Computed values

Task: estimate the BEEF-vdW result for a Li-for-vanadium substitution (7-fold site) in tetragonal V5S4 (I4/m, No. 87) (1 out of 15) (remark: doubtful: it includes the strain energy of another functional's geometry).
Answer: substitutional energy -0.21 eV

Q: What does DFT-PBEsol give for a Ru-for-Fe substitution in tetragonal MnFeCo2 (P4/mmm, No. 123) (1 out of 8)?
A: The substitutional energy is 0.96 eV.

Q: What does DFT-PBEsol give for Sb substituting for Pd in PdAl2 (Fm-3m) (1 in 16) (remark: doubtful)?
A: The substitutional energy is 1.86 eV.

Task: estimate the vdW-DF3-opt1 result for a Ge-for-Bi substitution (11-fold site) in a sheet of CuBi (1 out of 16) (remark: doubtful: it includes the strain energy of another functional's geometry).
Answer: substitutional energy 0.32 eV